First-principles data

gadolinium oxide (space group Ia-3, #206) was studied in r²SCAN shifted to the HSE06 gap, where its direct-transition absorption onset at α = 10 × 10⁴ cm⁻¹ equals 5.90 eV, its α_dir(589 nm) equals 0.00 per μm and its theoretical maximum power conversion efficiency of a 0.5 μm thick solar cell from direct absorption equals 0.0 %. Within r²SCAN+rVV10 shifted to the HSE06 gap, the rubidium lithium dysprosium bromide Rb2LiDyBr6 (space group Fm-3m, #225) is found to have a direct-transition absorption onset at α = 10 × 10⁴ cm⁻¹ of 5.75 eV, an α_dir(589 nm) of 0.00 per μm and a theoretical maximum power conversion efficiency of a 0.5 μm thick solar cell from direct absorption of 0.0 %. Mg6GeO8 (space group Fm-3m, #225) was studied in r²SCAN shifted to the HSE06 gap, where its direct-transition absorption onset at α = 10 × 10⁴ cm⁻¹ equals 6.78 eV, its α_dir(589 nm) equals 0.00 per μm and its theoretical maximum power conversion efficiency of a 0.5 μm thick solar cell from direct absorption equals 0.0 %. the barium cadmium iridium oxide Ba3CdIrO6 (space group R-3c, #167) was studied in r²SCAN shifted to the HSE06 gap, where its direct-transition absorption onset at α = 10 × 10⁴ cm⁻¹ equals 1.50 eV and its theoretical maximum power conversion efficiency of a 0.5 μm thick solar cell from direct absorption equals 19.4 %. Within r²SCAN+rVV10 shifted to the HSE06 gap, the cesium cadmium chloride Cs6CdCl8 (space group Fm-3m, #225) is found to have a direct-transition absorption onset at α = 10 × 10⁴ cm⁻¹ of 6.21 eV, an α_dir(589 nm) of 0.00 per μm and a theoretical maximum power conversion efficiency of a 0.5 μm thick solar cell from direct absorption of 0.0 %. Within r²SCAN shifted to the HSE06 gap, the rubidium manganese hydride Rb2MnH6 (space group Fm-3m, #225) is found to have a direct-transition absorption onset at α = 10 × 10⁴ cm⁻¹ of 4.58 eV, an α_dir(589 nm) of 0.00 per μm and a theoretical maximum power conversion efficiency of a 0.5 μm thick solar cell from direct absorption of 0.0 %. Within r²SCAN shifted to the HSE06 gap, HfK2TeO6 (space group Fm-3m, #225) is found to have a direct-transition absorption onset at α = 10 × 10⁴ cm⁻¹ of 5.75 eV, an α_dir(589 nm) of 0.00 per μm and a theoretical maximum power conversion efficiency of a 0.5 μm thick solar cell from direct absorption of 0.0 %. ReK3Cl2F6 (space group C2/m, #12) was studied in r²SCAN shifted to the HSE06 gap, where its direct-transition absorption onset at α = 10 × 10⁴ cm⁻¹ equals 2.03 eV and its theoretical maximum power conversion efficiency of a 0.5 μm thick solar cell from direct absorption equals 6.2 %.